Computed values

crystal; symmetry; theory; remark; hole mass (harmonic mean over directions) [m_e]
BiSbV2O8; Pnc2; r2SCAN; doubtful: two programs disagree under PBEsol; 1.177